Simulation summary

We ran DFT-PBEsol on YAg$_2$KCl$_6$ in R$\bar{3}$ and found that its Voigt–Reuss–Hill shear modulus is 5.50 GPa, its Young's modulus (Voigt–Reuss–Hill average) is 14.72 GPa, its C11 is 28.08 GPa, its C12 is 14.90 GPa and its C13 is 9.40 GPa.

We ran DFT-PBEsol on Nb4MoCN4 in P3m1 and found that its C33 is 784.5 GPa, its C44 is 200.7 GPa, its Hill-averaged Poisson ratio is 0.237, its polycrystalline longitudinal sound velocity is 8.594 km/s, its polycrystalline shear wave velocity is 5.047 km/s and its Debye characteristic temperature from elastic data is 758.0 K.

We ran DFT-PBEsol on KNaTl2Cl4 in P2/m and found that its reciprocal of the direction-averaged inverse hole effective mass is 1.022 m_e, its Voigt–Reuss–Hill shear modulus is 9.38 GPa, its Young's modulus (Voigt–Reuss–Hill average) is 24.60 GPa, its Hill-averaged Poisson ratio is 0.312 and its polycrystalline longitudinal sound velocity is 2.797 km/s.

When Bi$_3$CdN in Pm$\bar{3}$m is calculated with DFT-r2SCAN (remark: without LO-TO splitting), the highest-frequency Γ mode without LO–TO splitting is 70 cm^-1.

When ScBiO3 in Cc (+3% biaxial strain in the (100) plane) is calculated with DFT-PBEsol, the energy difference ΔE with respect to the unstrained lattice is 13.21 meV per atom and the ⟨σ$_∥$⟩ (tension positive) is 4.985 GPa.

We ran DFT-HSE06 on MnSnTaS6 in P3m1 and found that its DOS within ~0.2 eV of E$_F$ is 0.228 states/eV per atom, its spin polarisation in the vicinity of the Fermi level is 33.57 % and its highest spin magnetic moment among all atomic sites is 3.557 μ_B.

When KBiIn2I5Cl in P1 is calculated with DFT-PBEsol, the softest optical mode frequency at q = 0 (negative if unstable) is 26.41 cm^-1, the average high-frequency dielectric constant is 5.179 and the n$_∞$ (orientational average) is 2.276.

When ordered Zr$_{0.5}$Ti$_{0.5}$GeSb in P4mm is calculated with DFT-PBEsol, the intrinsic resistivity at 300 K is 22 μΩ·cm.

We ran vdW-DF2 on ScY$_2$CdN in P4/mmm (cell parameters taken from MgY$_2$ScN) and found that its computed band-gap energy is 0.0 eV.

We ran DFT-r2SCAN on La4Zr in R-3m (at 2 GPa) and found that its softest optical mode frequency at q = 0 (negative if unstable) is 20.36 cm^-1.

When Ag$_3$Pt in Pm$\bar{3}$m (+3% uniaxial deformation along [111]) is calculated with DFT-PBEsol, the volume is 16 Å³/atom.

We ran DFT (LDA) on Hf3ZrRh2 in P4/mmm and found that its DOS within ~0.2 eV of E$_F$ is 0.778 states/eV per atom.

We ran DFT-HSE06 on Sb$_2$O$_2$Te in I4/mmm and found that its computed band-gap energy is 0.0 eV.

We ran MACE-MPA-0+D3(BJ) (machine-learned potential) on ordered Zn$_{1.5}$Cd$_{0.5}$OS in C2 and found that its compression modulus is 91 GPa.

We ran DFT-PBEsol on SnRb$_2$As$_2$ in Ibam and found that its ΔE$_f$ is -0.4 eV/atom.

When Mo$_2$VNb in Fm$\bar{3}$m is calculated with DFT-PBEsol, the compression modulus is 235 GPa.